Crystal  Case  Method  Remark  Result
non-crystalline In–Ga–Zn oxide with [In]:[Ga]:[Zn] = 4:2:3  O atom (bonded to 1 In, 1 Ga and 2 Zn; 3.23 Å from the defect) at an O vacancy (charge 0; the missing O was bonded to 2 In and 2 Zn; nearest metals Zn at 1.8 Å, In at 1.9 Å, Zn at 2.1 Å, In at 2.4 Å and Ga at 3.4 Å)  r2SCAN meta-GGA  such values missed their lab check; a learned potential made the glass  oxygen-17 quadrupolar coupling C_Q -2.16 MHz; η (EFG) 0.40
amorphous gallium zinc oxide with an atomic Ga:Zn ratio of 1:1  O atom (bonded to 1 Ga and 3 Zn; to 1 Ga and 2 Zn without the defect; 3.81 Å from the defect) at an O vacancy with one H 4.0 Å away (charge -1; as H on metal; the missing O was bonded to 2 Ga and 2 Zn; the metals nearest to the vacant site are Ga at 1.3 Å, Zn at 1.8 Å, Zn at 2.1 Å, Zn at 3.2 Å and Zn at 3.4 Å)  LAK on r2SCAN geometries  such values missed their lab check; a learned potential made the glass; metals trap two of the electrons  oxygen-17 quadrupolar coupling C_Q 1.97 MHz
amorphous In-Ga-Zn oxide (In:Ga:Zn = 3:1:1)  O atom (bonded to 2 In, 1 Ga and 1 Zn; 2.53 Å from the defect) at an O vacancy holding one H (charge -1; as H on metal; the missing O was bonded to 2 In and 2 Zn; nearest metals Zn at 1.7 Å, In at 1.9 Å, Zn at 2.2 Å, In at 2.4 Å and Zn at 3.3 Å)  HSE06 on r2SCAN geometries  such values missed their lab check; a learned potential made the glass; it may ionize in a larger cell; metals trap two of the electrons, and in HSE06 such forms are almost never as stable as charge +1  oxygen-17 quadrupolar coupling C_Q -1.29 MHz
amorphous indium zinc oxide with an atomic In:Zn ratio of 2:1  O atom (bonded to 1 In and 3 Zn; to 1 In and 2 Zn without the defect; 3.21 Å from the defect) at two interstitial H from a split H2 (charge 0; as one H on metal and a hydroxyl; the metals nearest to either H are Zn at 1.6 Å, Zn at 1.7 Å, In at 2.6 Å, Zn at 2.6 Å and In at 2.6 Å)  r2SCAN meta-GGA  such values missed their lab check; a learned potential made the glass; the sign means little, as η is near 1  oxygen-17 quadrupolar coupling C_Q 2.05 MHz; η (EFG) 0.91
non-crystalline In–Ga–Zn oxide with [In]:[Ga]:[Zn] = 2:1:1  O atom (bonded to 2 In and 1 Ga; 3.75 Å from the defect) at an O vacancy holding one H (charge -1; as H on metal; the missing O was bonded to 2 In and 1 Ga; nearest metals In at 2.0 Å, In at 2.1 Å, Ga at 2.1 Å, Zn at 2.7 Å and Zn at 3.2 Å)  r2SCAN meta-GGA  such values missed their lab check; a learned potential made the glass; it may ionize in a larger cell; metals trap two of the electrons, and in HSE06 such forms are almost never as stable as charge +1  oxygen-17 quadrupolar coupling C_Q 5.04 MHz; η (EFG) 0.61
non-crystalline In–Ga–Zn oxide with [In]:[Ga]:[Zn] = 2:1:2  O atom (bonded to 2 In, 1 Ga and 1 Zn; 3.55 Å from the defect) at interstitial H (charge -1; as a hydroxyl; nearest metals Ga at 2.3 Å, Ga at 2.5 Å, Ga at 2.6 Å, Zn at 2.6 Å and In at 2.6 Å)  HSE06 on r2SCAN geometries  such values missed their lab check; a learned potential made the glass; metals trap two of the electrons, and in HSE06 such forms are almost never as stable as charge +1; includes a lasting rearrangement of the glass  oxygen-17 quadrupolar coupling C_Q 2.09 MHz
amorphous In-Ga-Zn oxide (In:Ga:Zn = 10:1:1)  O atom (bonded to 3 In; to 4 In without the defect; 3.69 Å from the defect) at an O vacancy (charge +2; the missing O was bonded to 3 In and 1 Zn; nearest metals In at 2.0 Å, Zn at 2.2 Å, In at 2.2 Å, In at 2.9 Å and Zn at 3.1 Å)  HSE06 on r2SCAN geometries  such values missed their lab check; a learned potential made the glass; includes a lasting rearrangement of the glass  oxygen-17 quadrupolar coupling C_Q 4.27 MHz
non-crystalline In–Ga–Zn oxide with [In]:[Ga]:[Zn] = 3:2:1  O atom (bonded to 2 Ga and 1 Zn; to 1 In, 2 Ga and 1 Zn without the defect; 1.68 Å from the defect) at interstitial H (charge +1; as a hydroxyl; nearest metals Ga at 2.4 Å, Ga at 2.6 Å, Ga at 2.6 Å, In at 2.6 Å and In at 2.9 Å)  LAK on r2SCAN geometries  such values missed their lab check; a learned potential made the glass; the sign means little, as η is near 1  oxygen-17 quadrupolar coupling C_Q -3.28 MHz
amorphous In-Zn oxide (In:Zn = 1:5)  O atom (bonded to 3 In and 1 Zn; 3.60 Å from the defect) at an O vacancy holding one H (charge -1; as H on metal; the missing O was bonded to 1 In and 3 Zn; nearest metals Zn at 1.6 Å, Zn at 1.9 Å, In at 2.1 Å, Zn at 2.5 Å and Zn at 3.1 Å)  LAK on r2SCAN geometries  such values missed their lab check; a learned potential made the glass; it may ionize in a larger cell; metals trap two of the electrons, and in HSE06 such forms are almost never as stable as charge +1  oxygen-17 quadrupolar coupling C_Q 2.76 MHz
amorphous indium gallium oxide with an atomic In:Ga ratio of 1:2  O atom (bonded to 1 In and 2 Ga at 1.83 to 2.12 Å), quenched sample no. 5, free of defects  LAK on r2SCAN geometries  such values missed their lab check; a learned potential made the glass  oxygen-17 quadrupolar coupling C_Q 4.09 MHz
amorphous gallium zinc oxide with an atomic Ga:Zn ratio of 5:1  O atom (bonded to 3 Ga at 1.79 to 1.93 Å), quenched sample no. 6, free of defects  LAK on r2SCAN geometries  such values missed their lab check; a learned potential made the glass  oxygen-17 quadrupolar coupling C_Q 4.30 MHz
amorphous gallium zinc oxide with an atomic Ga:Zn ratio of 1:5  O atom (bonded to 4 Zn at 1.92 to 2.12 Å), quenched sample no. 5, free of defects  LAK on r2SCAN geometries  such values missed their lab check; a learned potential made the glass  oxygen-17 quadrupolar coupling C_Q -1.81 MHz
non-crystalline In–Ga–Zn oxide with [In]:[Ga]:[Zn] = 2:1:3  O atom (bonded to 1 In and 3 Zn at 1.97 to 2.10 Å), quenched sample no. 7, free of defects  LAK on r2SCAN geometries  such values missed their lab check; a learned potential made the glass  oxygen-17 quadrupolar coupling C_Q -2.83 MHz
amorphous Ga2O3 (a-Ga2O3)  O atom (bonded to 3 Ga at 1.86 to 1.90 Å) (the highest in coupling of 4 such), quenched sample no. 7, free of defects  r2SCAN with semicore states  such values missed their lab check; a learned potential made the glass  oxygen-17 quadrupolar coupling C_Q 6.77 MHz
amorphous gallium zinc oxide with an atomic Ga:Zn ratio of 2:1  O atom (bonded to 2 Ga and 1 Zn; 3.11 Å from the defect) at interstitial H (charge -1; as a hydroxyl; nearest metals Ga at 2.5 Å, Ga at 2.7 Å, Ga at 3.1 Å, Ga at 3.3 Å and Ga at 3.3 Å)  LAK on r2SCAN geometries  such values missed their lab check; a learned potential made the glass; metals trap two of the electrons; includes a lasting rearrangement of the glass  oxygen-17 quadrupolar coupling C_Q 3.97 MHz
non-crystalline In–Ga–Zn oxide with [In]:[Ga]:[Zn] = 5:1:3  O atom (bonded to 4 In; to 3 In without the defect; 3.42 Å from the defect) at an O vacancy holding one H (charge -1; as H on metal; the missing O was bonded to 4 In; nearest metals In at 1.7 Å, In at 1.8 Å, In at 2.2 Å, In at 2.4 Å and Zn at 3.2 Å)  HSE06 on r2SCAN geometries  such values missed their lab check; a learned potential made the glass; it may ionize in a larger cell; metals trap two of the electrons, and in HSE06 such forms are almost never as stable as charge +1  oxygen-17 quadrupolar coupling C_Q 3.12 MHz